Computed values

With r2SCAN+U, we obtain for the cesium iron oxide Cs5Fe3O6 (No. 19) a total magnetic moment per atom of 0.21 Bohr magnetons per atom.
With DFT-r2SCAN, we obtain for the sodium actinium osmium oxide Na2AcOsO6 (No. 14) a total magnetic moment per atom of 0.10 Bohr magnetons per atom.
Calculations on antiperovskite Co3AlC with DFT-r2SCAN yield a total magnetic moment per atom of 0.57 Bohr magnetons per atom.
With DFT-r2SCAN, we obtain for TiV6Al2 intermetallic (No. 12) a total magnetic moment per atom of 0.00 Bohr magnetons per atom.
Calculations on the europium magnesium vanadium oxide Eu2MgVO6 (No. 12) with DFT-r2SCAN yield a total magnetic moment per atom of 1.30 Bohr magnetons per atom.
With r2SCAN+U, we obtain for V3O5F (Pmn21) a total magnetic moment per atom of 0.44 Bohr magnetons per atom.
With r2SCAN+U, we obtain for the rubidium lithium plutonium chloride RbLiPuCl5 (No. 15) a total magnetic moment per atom of 0.62 Bohr magnetons per atom.
With DFT-r2SCAN, we obtain for Zr4Cu3Zn intermetallic (No. 123) a total magnetic moment per atom of 0.35 Bohr magnetons per atom.